* OH-terminated α-cristobalite SiO2(101) with 4.9 single Si-OH groups per nm², band of the symmetric C-H stretch of CH3 bonded to O (one mode per cell) at the reacting site after the step O-H* + Hf(MeCp)2Me(OMe) → O-Hf(MeCp)Me(OMe)* + MeCpH, slab model with a cell area of 1.6 nm²: rev-vdW-DF2 (remark: the product may have lower forms) average length of the bonds undergoing the stretching vibration 1.104 Å
* a single Cr adatom on bare monoclinic ZrO2(-111): r2SCAN+rVV10 (remark: this method missed its lab check on metal adatoms) ΔE_ads from the free atom (negative = exothermic) -1.342 eV
* *N2H4 → *NH2NH + *H on Rh(111) predosed with fluorine to 11.9 atoms nm⁻², periodic surface cell of 1.01 square nanometres: harmonic transition-state theory on RPBE//rev-vdW-DF2 (remark: a lower path, on which other bonds change too, may exist; any barrier to entering the layer is left out) log10(sr) at 300 °C, with sr the reactive sticking coefficient without blocking by the layer -9.0
* amorphous Ga-Zn-O with Ga:Zn = 2:1, Ga atom (bonded to 4 O at 1.81 to 1.94 Å), defect-free, melt-quenched sample 4: LAK on r2SCAN geometries (remark: such values missed their lab check; a learned potential made the glass) gallium-71 quadrupolar coupling C_Q 23.2 MHz
* gaseous SiH3(CH2SiMe3), name: (trimethylsilylmethyl)silane: G0W0@ωB97X-D3(BJ)//ωB97X-D3(BJ) binding energy of occupied level 7 counted down from the HOMO, degenerate levels counted once 13.9 eV, binding energy of occupied level 8 counted down from the HOMO, degenerate levels counted once 14.3 eV, binding energy of occupied level 9 counted down from the HOMO, degenerate levels counted once 14.7 eV, binding energy of occupied level 10 counted down from the HOMO, degenerate levels counted once 15.7 eV, binding energy of occupied level 11 counted down from the HOMO, degenerate levels counted once 17.5 eV
* platinum dialuminide (PtAl2) (No. 225), fluorite structure, uniaxial tension along [211], all other stress components relaxed: RPBE (remark: past the first instability in r2SCAN) tensile Cauchy stress σ at a strain of 7.5% 6.62 GPa, tensile Cauchy stress σ at a strain of 7.8% 6.68 GPa, tensile Cauchy stress σ at a strain of 8.8% 6.43 GPa, tensile Cauchy stress σ at a strain of 10% 4.09 GPa
* Pt at the coincidence heterointerface formed by Ta-terminated trigonal Ta2N(0001) and Cu(111), 1 solute per 0.72 nm², 13:9 surface unit cell match, twist angle 13.9°, Ta2N strain -1.2% and -1.2%: PBEsol (remark: the same calculation in r2SCAN missed its lab check; an idealized interface, with no sites tried inside the Ta2N; the conductor would break within itself first) Rice-Wang change in cleavage work per impurity atom (negative when embrittling), impurity left on the Ta2N side of the cleaved interface -0.23 eV
* amorphous In-Zn-O with In:Zn = 5:1, O atom (neighbours In at 2.15 Å (which has 5 O), In at 2.17 Å (6 O), In at 2.18 Å (5 O), Zn at 2.24 Å (5 O)), pristine, quenched model 1, 1 eV broadening, energies calibrated against the measured ZnO peak: r2SCAN with a full core hole (remark: not checked against measurements; a learned potential made the glass) peak absorption cross section at the oxygen K edge (1st peak out of 3) 0.95 Mb, oxygen K-edge photoabsorption cross section at peak 2 of 3 0.84 Mb, O K-edge absorption cross section at the 3rd of 3 peaks 0.60 Mb
* CO on OH-terminated Si(111), all top-layer Si dangling bonds capped by OH, molecularly adsorbed at 0.87 per nm²: r2SCAN+rVV10 (remark: an idealized termination) shortest adsorbate-surface C(ads)···H(surf) contact (non-bonded) 2.10 Å, largest Δr(C–O) upon adsorption -0.001 Å
* wet-chemical oxidation of the Ge–Ge bond in the germanium model GeH2(GeH3)-GeH3 with aqueous H2O2 as the oxidant, etchant conc. 1 M, single-step oxidation, 6 added explicit H₂O: ωB97M-V/SMD//B3LYP-D4 (remark: this method missed its lab check) ΔG of the reactant complex vs. separated reactants (25 °C) 23.0 kJ mol⁻¹, ΔGTS relative to separated reactants, 2 Ge-O bond formations, Ge-Ge scission and O-O scission, 25 °C 177.7 kJ mol⁻¹, Gibbs free energy change from the separated reactants to the product complex at 25 °C -325.4 kJ mol⁻¹
* Hf(MeCp)2(NH) adsorbed on Hf/N-terminated HfN(100): optB88-vdW//rev-vdW-DF2 (remark: the same calculation in rev-vdW-DF2 missed its lab check; an adsorbate's ring lies on the surface, and has nearly left its metal) formation energy w.r.t. Hf(s) + CH4(g) + NH3(g) + H2(g) 7.71 eV
* H-covered ZrN(100) at a coverage of 4.8 H atoms/nm², starting from the clean surface, removal of one surface atom as NH3(g), in-plane supercell area: 0.84 nm2: r2SCAN+rVV10 (remark: not checked against measurements; a rebuilt layer, which a real surface needn't reach; an upper bound) E_rem, lowest value among the sites found, any ligands sourced from the surface 3.21 eV
* a 5-atom Au cluster on TiN(111), with a full layer of F in the places of the next N, lowest form found, unreacted with the surface: PBEsol (remark: the same calculation in r2SCAN+rVV10 missed its lab check; the intact adatom is only metastable; a larger cell may hold a lower, longer shape; rests on an intact structure that is metastable against reacting with the surface; an idealized termination) dissociation energy for loss of one atom as an isolated adatom 2.33 eV
* clean Al(110) surface after addition of 1.1 Cl/nm², recoil ejection of Cl from the surface, single recoil event of 4.867 eV, outermost Cl knocked outward at 0° to the surface normal, 1 Cl-Al bond to the substrate, 0.90 nm² supercell at 0 K: r2SCAN molecular dynamics (remark: the fragment may still share charge with the slab where its flight was stopped) net upward shift of the chlorine atom 111.29 fs into the trajectory 3.51 Å
* dinickel silicide (Ni2Si) (No. 62), iron-on-silicon substitution (FeSi), Δμi ≤ 0 and vacancy E_f ≥ 0 as the only bounds on the rich limits, no limits from other compounds: PBEsol on r2SCAN geometries (remark: not checked against measurements) solution energy of Fe under Ni-rich conditions, relative to bulk Fe 0.10 eV, solution energy of Fe under Si-rich conditions, relative to bulk Fe 1.98 eV
* slab model of the tetragonal HfO2 (110) surface (P42/nmc, free-standing, 6 cation layers), indices referred to a 3.6 × 3.6 × 5.2 Å cell, 1 × (2 N substituting for 3 O) per 26 Å² surface cell on each side: r2SCAN+rVV10 (remark: not checked against measurements; it may have no barrier to the lower form; only metastable) ΔE above the lowest-energy configuration found for the same film 95 meV per cation
* amorphous In-Ga-Zn oxide (In:Ga:Zn = 1:1:2), O atom (bonded to 1 Ga and 2 Zn; 3.21 Å from the defect) at interstitial H (charge -1; as H on metal; nearest metals Ga at 1.6 Å, In at 2.2 Å, Zn at 2.6 Å, Zn at 2.7 Å and Ga at 3.6 Å): LAK on r2SCAN geometries (remark: such values missed their lab check; a learned potential made the glass; usually not the lowest form at this charge; includes a lasting rearrangement of the glass) ¹⁷O QCC (C_Q) 4.24 MHz
* amorphous Ga-Zn-O with Ga:Zn = 1:2, H atom (neighbours Zn at 1.59 Å (which has 3 O), Zn at 1.65 Å (3 O); nearest O at 2.64 and 2.68 Å) at an O vacancy holding one H (charge -1; as H on metal; the missing O was bonded to 1 Ga and 3 Zn; nearest metals Ga at 1.7 Å, Zn at 1.9 Å, Zn at 2.1 Å, Zn at 2.3 Å and Ga at 3.5 Å): r²SCAN (remark: such values missed their lab check, which had only other elements; a learned potential made the glass; metals trap two of the electrons, and in HSE06 such forms are almost never as stable as charge +1) NQCC C_Q for ²H 0.072 MHz, η (EFG) 0.47
* P on Si's site with added H near the interface of nitrided SiO2 on the polar faces of 4H-SiC, interface 1 of nitrided SiO2 on Si-face 4H-SiC (0001), 5.8 Å into the 4H-SiC: HSE06 (remark: one site in one model; not checked against measurements) energy to release H into an interstitial site 4.9 Å into 4H-SiC, Fermi level mid-gap in 4H-SiC 0.05 eV, binding energy (positive if bound) relative to interstitial H 4.9 Å into the 4H-SiC, Fermi level at the CBM of 4H-SiC 0.48 eV
* amorphous In-Ga oxide (In:Ga = 2:1), O atom (bonded to 3 In and 1 Ga at 1.97 to 2.23 Å), defect-free, quenched sample 8: r2SCAN with semicore states (remark: such values missed their lab check; a learned potential made the glass) ¹⁷O QCC (C_Q) 1.61 MHz
* unmodified tantalum (110), ordered monolayer of the carboxylic acid C7H5F9O2 (R-COOH → RCOO* + ½ H2, R = 1H,1H,2H,2H-perfluorohexyl), 2-molecule cell, 3.72 molecules/nm²: rev-vdW-DF2 (remark: not checked against measurements) work function of the bare surface 4.99 eV
* gas-phase dissociative electron attachment e⁻ + Te(NEt2)(OH) → Te(NEt2)⁻ + OH: B2GP-PLYP-D3(BJ)//ωB97X-D3(BJ) (remark: not checked against measurements) reaction threshold energy from thermochemistry at 0 K 1.08 eV
* zirconium diboride (ZrB2) (No. 191), yttrium diffusion by exchange with a vacancy, substituting for Zr, as a complex with a vacant Zr site: optB86b-vdW on r2SCAN geometries (remark: not checked against measurements; activation energies built on it missed their lab check) barrier to migration parallel to the (001) plane 5.92 eV, upper-bound activation energy for migration in three dimensions 8.73 eV, maximum saddle-point energy of the dopant-moving jumps, with the lowest dopant–vacancy pair as zero 4.76 eV
* Nb4N3 (No. 139), tin diffusion by exchange with a vacancy, substituting for Nb, as a complex with a vacant Nb site: optB86b-vdW on r2SCAN geometries (remark: not checked against measurements; the host rearranges differently round the pair and the lone vacancy) solute–vacancy binding energy (positive = attractive) 0.70 eV
* a-Al2O3 functionalized with OH at 7.2 groups/nm², C atom (bonded to 3 H and C) of intact adsorbed EtNH2, coverage 0.90 × 10¹⁴ cm⁻²: r2SCAN ΔSCF on r2SCAN+rVV10 geometries (remark: one small patch, and a learned potential made the glass; the surface is metastable, as it has a lower form) binding energy Eb of the carbon 1s level with respect to the vacuum level of the surface without adsorbates (calibrated to one measured line) 291.05 eV
* gas-phase dissociative ionization e⁻ + Ti(OMe)4(SMe2) → Ti(OMe)4⁺ + Me2S + 2 e⁻: PBE0-D3(BJ)//ωB97X-D3(BJ) (remark: not checked against measurements) reaction threshold energy from thermochemistry at 0 K 9.00 eV
* reaction RuCl2(CO)3* → RuCl2(CO)2* + CO* on Ru/Si-terminated CsCl-type RuSi(110) precovered with 10.3 H per nm², periodic surface cell of 0.97 square nanometres: harmonic transition-state theory on r2SCAN+rVV10//rev-vdW-DF2 (remark: the same calculation in rev-vdW-DF2 missed its lab check on clean surfaces' barriers; may be too fast, as any rise to the separated fragments isn't counted) log10(kf/s⁻¹) at 200 °C 7.6, log10(kf/s⁻¹) at 300 °C 8.5, log10(kf/s⁻¹) at 400 °C 9.1, log10(sr) at 300 °C, with sr the reactive sticking coefficient without blocking by the layer 0.0
* an SnS-type monolayer of PbS, in a form with no polar shift, on its own relaxed lattice: r²SCAN (remark: not checked against measurements; it has no polar well) total-energy difference E − E(polar) 0.00 meV per 4-atom cell
* reaction Al(C2H5)(acac)* → Al(C2H5)* + acac* on Al/Cu-terminated θ-CuAl2(101), acac: acetylacetonate: harmonic transition-state theory on RPBE//rev-vdW-DF2 log10(kf/s⁻¹) at 200 °C 4.6, log10(kf/s⁻¹) at 300 °C 6.4, log10(kf/s⁻¹) at 400 °C 7.7, log10 of the reverse rate constant in s⁻¹ at 300 °C, per site at unit coverages 5.8
* gaseous Se(NH2)(NHtBu), name: amido(tert-butylamido)selenium: CCSD(T)//ωB97X-D3(BJ) (remark: not checked against measurements) vertical ionization energy 8.51 eV
* 2H-aluminum nitride, iridium-on-aluminum substitution (IrAl), charge 0, spin 1, about C3v symmetry, nucleus: Ir with 4 N at 2.06 to 2.07 Å, part of the defect and with the most spin: r2SCAN on HSE06 geometries spin-up minus spin-down electron count in the atom's Voronoi cell 1.186 electrons
* SiH2Cl2* → SiHCl2* + H* on NbSi2(10-12), Si-terminated, 3.9 N(CH3)2 nm⁻² precoverage, periodic surface cell of 1.53 square nanometres: optB88-vdW//rev-vdW-DF2 (remark: not checked against measurements; an adsorbed state may be short-lived; it may split as it lands; the surface itself rearranges; the layer rearranges into a higher form than its reference, and a lower one may exist) reaction energy E_rxn, non-interacting separate adsorbates -0.04 eV